| Compound | System | Method | Remark | Result |
|---|---|---|---|---|
| carbon-depositing step CCCC* → CCC* + C* on mixed nickel/silicon-terminated NiSi(111) | - | harmonic transition-state theory on r2SCAN+rVV10//rev-vdW-DF2 | the same calculation in rev-vdW-DF2 missed its lab check on barriers; the surface itself rearranges; the saddle has no imaginary mode on a rigid slab; the barrier may be too low, as DFT didn't follow the whole path; the barrier may be far too high, as the path may not begin at the reactant's lowest pose | log10(k_rev/s⁻¹) at 300 °C, per site at unit coverages -3.9 |
| H2O2* + Cl* → OOH* + HCl* step on the (111) surface of Rh | - | harmonic transition-state theory on r2SCAN+rVV10//rev-vdW-DF2 | the same calculation in rev-vdW-DF2 missed its lab check on barriers; a bond is so stretched that an adsorbate may be little more than its pieces; only an estimate, as no saddle converged; the slab's lower magnetic state isn't used | log10(k_rev/s⁻¹) at 300 °C, per site at unit coverages 12.8 |
| elementary step Al(CH3)2ClI* + * → Al(CH3)2Cl* + I* on Al3Ti(110) with Al termination | - | harmonic transition-state theory on optB88-vdW//rev-vdW-DF2 | the same calculation in rev-vdW-DF2 missed its lab check on barriers; an adsorbate has partly split | log10(k_rev/s⁻¹) at 300 °C, per site at unit coverages 8.7 |
| surface reaction MoO2Br2(ads) + AlH3(ads) → AlH3Br(ads) + MoO2Br(ads) on Mo(110) | - | harmonic transition-state theory on rev-vdW-DF2 | this method missed its lab check on barriers; a bond is so stretched that an adsorbate may be little more than its pieces; the path may rise further; only an estimate, as no saddle converged | log10(k_rev/s⁻¹) at 300 °C, per site at unit coverages 5.5 |
| MoF5* + SiI3* → MoF4* + SiFI3* on tetragonal MoSi2(112) (Si termination) | - | harmonic transition-state theory on r2SCAN+rVV10//rev-vdW-DF2 | the same calculation in rev-vdW-DF2 missed its lab check on barriers; an adsorbate has partly split; only an estimate, as no saddle converged | log10(k_rev/s⁻¹) at 300 °C, per site at unit coverages -20.1 |
| SiO* dissociation to O* and Si* on Si-terminated PtSi(011) (indexed with b < a < c) | - | harmonic transition-state theory on r2SCAN+rVV10//rev-vdW-DF2 | the same calculation in rev-vdW-DF2 missed its lab check on barriers; the surface itself rearranges | log10(k_rev/s⁻¹) at 300 °C, per site at unit coverages 9.2 |
| surface step SiH3OC(CH3)(CHC(CH3)(O))* → SiH2OC(CH3)(CHC(CH3)(O))* + H* on the Ir(211) surface | - | harmonic transition-state theory on r2SCAN+rVV10//rev-vdW-DF2 | the same calculation in rev-vdW-DF2 missed its lab check on barriers; a pose with a barely broken bond is lower; it probably has a faster way to split; the saddle is mainly another motion than the bond's breaking | log10(k_rev/s⁻¹) at 300 °C, per site at unit coverages -5.6 |
| reaction Ru(EtCp)(dmpd)* + O* → Ru(dmpd)* + cyclo[C(CH2CH3)(O)CHCHCHCH]* on Ru(0001) | dmpd: 2,4-dimethylpentadienyl | harmonic transition-state theory on optB88-vdW//rev-vdW-DF2 | the same calculation in rev-vdW-DF2 missed its lab check on barriers; a lower path, on which other bonds change too, may exist; only an estimate, as no saddle converged | log10(k_rev/s⁻¹) at 300 °C, per site at unit coverages -12.0 |
| the reaction SiH* → H* + Si* on Ni-terminated δ-Ni2Si(100) (axes b < a < c) | - | harmonic transition-state theory on rev-vdW-DF2 | this method missed its lab check on barriers; the surface itself rearranges | log10(k_rev/s⁻¹) at 300 °C, per site at unit coverages 11.2 |
| elementary step WO(OH)* + * → WO2* + H* on tetragonal WSi2(112) with Si termination | - | harmonic transition-state theory on RPBE//rev-vdW-DF2 | the surface itself rearranges | log10(k_rev/s⁻¹) at 300 °C, per site at unit coverages 1.1 |
| loss of chlorine from Al(CH3CH(CH2)CH3)2Cl* to form Al(CH3CH(CH2)CH3)2* and Cl* on aluminum-terminated Al3Ta(110) | - | harmonic transition-state theory on r2SCAN+rVV10//rev-vdW-DF2 | the same calculation in rev-vdW-DF2 missed its lab check on barriers | log10(k_rev/s⁻¹) at 300 °C, per site at unit coverages 12.1; base-10 logarithm of the reactive sticking coefficient at 300 °C 0.0 |
| dissociation of SiCl3N(C(CH3)(NCH(CH3)2))(CH(CH3)2)* into iPr-amd* and SiCl3* on Si-terminated NiSi2(111) | iPr-amd: N,N'-diisopropylacetamidinate | harmonic transition-state theory on optB88-vdW//rev-vdW-DF2 | the same calculation in rev-vdW-DF2 missed its lab check on barriers; the saddle is mainly another motion than the bond's breaking | log10(k_rev/s⁻¹) at 300 °C, per site at unit coverages -6.6; base-10 logarithm of the reactive sticking coefficient at 300 °C -9.2 |
| elementary step *SiH2Cl2 → *SiH2Cl + *Cl on Si-terminated C54-TiSi2(111) in the presence of 3.7 preadsorbed N(CH3)2 per nm² | A = 1.36 nm² | harmonic transition-state theory on r2SCAN+rVV10//rev-vdW-DF2 | the same calculation in rev-vdW-DF2 missed its lab check on clean surfaces' barriers; the layer rearranges into a higher form than its reference, and a lower one may exist | log10(k_rev/s⁻¹) at 300 °C, per site at unit coverages 2.9; decadic logarithm of the reactive sticking coefficient at 300 °C in the absence of blocking by the layer -11.0 |
| WO(C2H5)Cl3(ads) → WO(C2H4)Cl3(ads) + H(ads) on the W(110) surface | - | harmonic transition-state theory on optB88-vdW//rev-vdW-DF2 | the same calculation in rev-vdW-DF2 missed its lab check on barriers; a bond is so stretched that an adsorbate may be little more than its pieces | log10(k_rev/s⁻¹) at 300 °C, per site at unit coverages 0.7 |
| AlH3* + ScI3* -> AlH3I* + ScI2* on Al/Sc-terminated Al3Sc (111) | - | harmonic transition-state theory on optB88-vdW//rev-vdW-DF2 | the same calculation in rev-vdW-DF2 missed its lab check on barriers; a pose with a barely broken bond is lower; the barrier may be too low, as DFT didn't follow the whole path | log10(k_rev/s⁻¹) at 300 °C, per site at unit coverages 12.7 |
| CH2OH* dissociation into CH2* + OH* on ScSi(010) with a mixed Sc/Si termination (c < a < b) | - | harmonic transition-state theory on RPBE//rev-vdW-DF2 | the program warned about an electronic state | log10(k_rev/s⁻¹) at 300 °C, per site at unit coverages -2.1 |
| CH2NH2* → CH2* + NH2* on Si-terminated TaSi2(10-12) | - | harmonic transition-state theory on r2SCAN+rVV10//rev-vdW-DF2 | the same calculation in rev-vdW-DF2 missed its lab check on barriers; the surface itself rearranges | log10(k_rev/s⁻¹) at 300 °C, per site at unit coverages -5.8 |
| reaction CuCl* + Al* → AlCl* + Cu* on Al-terminated θ-CuAl2(001) precovered with 15.7 Al per nm² | A = 1.46 nm² | harmonic transition-state theory on r2SCAN+rVV10//rev-vdW-DF2 | the same calculation in rev-vdW-DF2 missed its lab check on clean surfaces' barriers; the surface itself rearranges; an adsorbed state may be short-lived; the barrier may be too low, as DFT didn't follow the whole path; only an estimate, as no saddle converged | log10(k_rev/s⁻¹) at 300 °C, per site at unit coverages 5.1 |
| CpAl(CH3CH(CH2)CH3)(ads) → Al(CH3CH(CH2)CH3)(ads) + Cp(ads) on the Al/Co-terminated (110) surface of CoAl | - | harmonic transition-state theory on rev-vdW-DF2 | this method missed its lab check on barriers | log10(k_rev/s⁻¹) at 300 °C, per site at unit coverages 10.1 |
| the reaction Ru(CH3)Cl3* + H* → RuCl3* + CH4* on Al-terminated RuAl(100) | - | harmonic transition-state theory on r2SCAN+rVV10//rev-vdW-DF2 | the same calculation in rev-vdW-DF2 missed its lab check on barriers; a bond is so stretched that an adsorbate may be little more than its pieces | log10(k_rev/s⁻¹) at 300 °C, per site at unit coverages 6.4 |
| the reaction NH3* + F* → NH2* + HF* on Al/Ir-terminated IrAl(110) | - | harmonic transition-state theory on rev-vdW-DF2 | this method missed its lab check on barriers | log10(k_rev/s⁻¹) at 300 °C, per site at unit coverages 9.8 |
| the reaction Co(CO)* → Co* + CO* on Co/Si-terminated CoSi(100) precovered with 13.7 Si per nm² | 1.17 nm² cell | harmonic transition-state theory on optB88-vdW//rev-vdW-DF2 | the same calculation in rev-vdW-DF2 missed its lab check on clean surfaces' barriers; an adsorbed state may be short-lived; the barrier may be too high, as the path starts above the reactants' lowest state; the saddle has no imaginary mode on a rigid slab | log10(k_rev/s⁻¹) at 300 °C, per site at unit coverages 9.4 |
| acac ligand transfer from adsorbed Cu(acac)2 to the Cu(111) surface leaving adsorbed Cu(acac) | acac: acetylacetonate | harmonic transition-state theory on RPBE//rev-vdW-DF2 | - | log10(k_rev/s⁻¹) at 300 °C, per site at unit coverages 8.3; base-10 logarithm of the reactive sticking coefficient at 300 °C -13.2 |
| reaction Mo((CH3)3CN)2(HN(CH3)2)(N(CH3)2)N* → Mo((CH3)3CN)2(N(CH3)2)N* + HN(CH3)2* on Mo/N-terminated β-Mo2N(001) | - | harmonic transition-state theory on optB88-vdW//rev-vdW-DF2 | the same calculation in rev-vdW-DF2 missed its lab check on barriers; the program warned about an electronic state; only an estimate, as no saddle converged | log10(k_rev/s⁻¹) at 300 °C, per site at unit coverages -1.2 |
| conversion of the ring species cyclo[CH(CH2CH3)CH2CH2CH2CH2]* to cyclo[C(CH2CH3)CH2CH2CH2CH2]* with release of H* onto Al/Ni-terminated NiAl(110) | - | harmonic transition-state theory on RPBE//rev-vdW-DF2 | the barrier may be too low, as DFT didn't follow the whole path | log10(k_rev/s⁻¹) at 300 °C, per site at unit coverages 9.9; base-10 logarithm of the reactive sticking coefficient at 300 °C -20.5 |
| breakdown of CCN already adsorbed on Si-terminated CoSi2(111) into CN* and adsorbed C | - | harmonic transition-state theory on rev-vdW-DF2 | this method missed its lab check on barriers; the surface itself rearranges | log10(k_rev/s⁻¹) at 300 °C, per site at unit coverages 9.0 |